Computed values

HfTi5N6 (hafnium titanium nitride) (space group P-31m)
functional: DFT-PBE
V/N: 10 Å3/atom

PbRuO3 (lead ruthenium oxide) (space group Imma)
functional: DFT-PBEsol
calculated band gap: 0.0 eV